At the DFT-LDA level, CoReTi4 (Cmmm, #65) (remark: doubtful: it includes the strain energy of another functional's geometry) shows an E_f of -0.3 eV atom⁻¹.

At the GGA-PBEsol level, In8O8Te3S (P4/mmm) shows an E_f of -1.0 eV atom⁻¹.

At the GGA-PBEsol level, Fe3CoN4 (Pmm2, #25) shows an average volume per atom of 9 Å^3/atom.

At the PBEsol+D3 level, ZnSrGe2O6 (R-3, #148) (remark: doubtful) shows a hole effective mass (harmonic mean over directions) of 1.984 mₑ.

According to r2SCAN+D3(BJ), trigonal silver fulminate (AgNCO) (R-3, #148) has an electron effective mass of 1.63 mₑ.

According to HSE, Pt3V (Pm-3m, #221) has a bulk modulus K of 240 GPa.

According to r2SCAN+rVV10, TiNBr (R-3m) has a calculated band gap of 0.7 eV.

At the GGA-PBEsol level, Cs3MnO4 (I-42m) shows an average volume per atom of 23 Å^3/atom.

According to GGA-PBEsol, In4Se3 (R-3m, #166) has an average volume per atom of 25 Å^3/atom.

At the r²SCAN level, IrMnHfGe (F-43m, #216) (on the lattice of TiMnIrGe) shows a bulk modulus K of 332 GPa.

At the HSEsol level, Sc2Sb2Se3Te3 (Pm, #6) (at 1 GPa) shows a calculated E_g^dir of 0.693 eV.

According to r²SCAN, GeZrO3 (Pm-3m, #221) has a median photon energy hν for optical transitions of 4.754 eV.

At the r²SCAN level, Sn4ZnMn3La2 (P-4m2, #115) (remark: not the ground state) shows a density of states N(E) averaged over approximately E_F ± 0.2 eV of 0.483 states/eV per atom, a spin polarization near the Fermi level of -56.93 % and a max. atomic spin moment m_s of 3.756 μB.

At the SevenNet-l3i5+D3(BJ) (machine-learned potential) level, AuAgF6 (P3) (remark: doubtful: it relaxed to a cell whose proportions differ from the given one's by over 8%) shows an E_f of -1.0 eV atom⁻¹.

At the PET-MAD-S 1.6 (machine-learned potential) level, PbSi4C4Sn (Cm, #8) (remark: without LO-TO splitting) shows a maximum zone-center phonon frequency (no LO-TO splitting) of 748 1/cm.

At the GGA-PBEsol level, Ag2Na2Rb2SbP (Pm, #6) shows a mean radius of the first coordination shell around the silver site of 2.420 angstrom.

At the GGA-PBEsol level, NiCu3Pd4Mn (Fmm2, #42) shows a density of states N(E) averaged over approximately E_F ± 0.2 eV of 0.649 states/eV per atom, a spin polarization near the Fermi level of -6.15 % and a max. atomic spin moment m_s of 3.571 μB.

According to r2SCAN+D3(BJ), C10H8Cl2F2N2Pt (P-1, #2) (at 0.5 GPa) has an electron effective mass of 2.16 mₑ.

At the optPBE-vdW level, CuCoP (F-43m, #216) shows an average volume per atom of 13 Å^3/atom.

At the HSE06@PBE level, Cs2HI (P4/mbm, #127) shows a calculated band gap of 3.8 eV.

According to GAM, C10H18Br2N4Se2Sn (P-1, #2) (remark: doubtful: it includes the strain energy of another functional's geometry) has an E_f of -0.2 eV atom⁻¹.

At the GGA-PBEsol level, Ni3Co3NbTa (Amm2, #38) shows a bulk modulus K of 255 GPa.

According to PET-MAD-S 1.6+D3(BJ) (machine-learned potential), Mg3Cd2S3Se2 (Imm2, #44) (-0.8% biaxial strain in the (010) plane) has an average volume per atom of 24 Å^3/atom.

According to rVV10, Sn2Nb2S7Se (P3m1, #156) (at 1 GPa) has a lattice constant a of 3.583 angstrom, a unit-cell parameter c of 23.28 angstrom, a theoretical density of 4.660 g/cm³, a mean NN distance of 2.565 angstrom and a mean distance between the niobium site and the 6 closest atoms of 2.563 angstrom.